Calculated properties

compound; space group; functional; remark; ΔH_f [eV per atom]
MgSc2HfO; P4/mmm, no. 123; RPA@r2SCAN; -; -1.1
Li6H2ClF3; Cm, no. 8; r2SCAN+D3(BJ); -; -2.0
InAs7O12; P1, no. 1; rev-vdW-DF2; -; -1.3
ScAg2InS4; P2/m, no. 10; r2SCAN meta-GGA; -; -1.0
MgNb2S4; Pnnm, no. 58; SCAN; doubtful: it includes the strain energy of another functional's geometry; -1.5
W2P3; C2/m, no. 12; mBEEF; doubtful: it includes the strain energy of another functional's geometry; -0.3
TaWTiS6; Cm, no. 8; BEEF-vdW; doubtful: it includes the strain energy of another functional's geometry; -1.0
YFe; P63/mmc; RPA@r2SCAN; -; 0.1
C6Br6; P21/c; SCAN+rVV10; doubtful: it includes the strain energy of another functional's geometry; 0.1
PbSiC2; R3m, no. 160; RPA@r2SCAN; -; 0.9
Pd3Sb2; Ibam, no. 72; DFT-LDA; doubtful: it includes the strain energy of another functional's geometry; -0.4
ordered InAs0.25Sb0.75; Pc, no. 7; GGA-PBEsol; -; -0.1